First-principles data

SiGe (P6<sub>3</sub>/mmc, No. 194) was studied in LDA, where its theoretical density equals 4.849 g/cm^3, its mean distance to the closest neighbouring atom equals 2.584 Å, its lattice constant a equals 3.687 Å, its unit-cell edge length c equals 5.861 Å and its ⟨d⟩ from the Si site to its 6 NNs equals 2.584 Å.

In the lab, unstrained Co (fcc, Fm-3m) shows a density of 8.8 g/cm³ (298 K). Within PBE, cobalt (Fm-3m, No. 225) (+1.2% biaxial strain in the (001) plane) is found to have a theoretical density of 8.829 g/cm^3, a mean distance to the closest neighbouring atom of 2.492 Å, a distance from cobalt to the closest atom in its first coordination shell of 2.492 Å, a maximum distance from Co to its first-shell neighbors of 2.525 Å and an ε<sub>zz</sub> (z normal to the (001) plane) of -1.448 %.

Within PBE, Cu<sub>6</sub>MnO<sub>8</sub> (R-3m, No. 166) is found to have a theoretical density of 6.092 g/cm^3, a mean distance to the closest neighbouring atom of 1.948 Å, a lattice constant a of 6.133 Å, a unit-cell edge length c of 14.16 Å and a ⟨d⟩ from the Cu site to its 6 NNs of 2.145 Å.

In<sub>2</sub>GaAlSe<sub>6</sub> (R3, No. 146) was studied in PBE, where its theoretical density equals 5.517 g/cm^3, its mean distance to the closest neighbouring atom equals 2.582 Å, its lattice constant a equals 6.773 Å, its unit-cell edge length c equals 18.19 Å and its ⟨d⟩ from the Se site to its 4 NNs equals 2.716 Å.

Heusler Co2MnGa (Fm-3m) (+4.5% uniaxial strain along [110]) was studied in PBEsol, where its theoretical density equals 8.825 g/cm^3, its mean distance to the closest neighbouring atom equals 2.425 Å, its distance from cobalt to the closest atom in its first coordination shell equals 2.424 Å, its maximum distance from Co to its first-shell neighbors equals 2.492 Å and its average strain perpendicular to the loading direction equals -1.131 %.

Within PBE, PbSi<sub>5</sub>N<sub>8</sub> (I-4, No. 82) is found to have a theoretical density of 5.000 g/cm^3, a mean distance to the closest neighbouring atom of 1.769 Å, a lattice constant a of 6.685 Å, a unit-cell edge length c of 6.831 Å and a ⟨d⟩ from the Pb site to its 4 NNs of 2.073 Å.

AlBSb<sub>2</sub> (R3m, No. 160) was studied in PBEsol, where its theoretical density equals 4.981 g/cm^3, its mean distance to the closest neighbouring atom equals 2.386 Å, its lattice constant a equals 4.001 Å, its unit-cell edge length c equals 20.30 Å and its ⟨d⟩ from the Al site to its 4 NNs equals 2.593 Å.

Within PBEsol, Ba<sub>2</sub>HfTe<sub>4</sub> (I4/mmm, No. 139) is found to have a theoretical density of 6.185 g/cm^3, a mean distance to the closest neighbouring atom of 2.953 Å, a lattice constant a of 5.482 Å, a unit-cell edge length c of 17.22 Å and a ⟨d⟩ from the Hf site to its 6 NNs of 2.788 Å.